formula	symmetry	theory	ratio of absorption cross-section to particle volume for a small sphere suspended in water at wavelengths of 400 to 700 nm [μm²/μm³]	ratio of absorption cross-section to particle volume for a small sphere suspended in water at wavelengths of 700 to 1350 nm [μm²/μm³]
Ni₃Te₂	R32	r2SCAN	27	4.7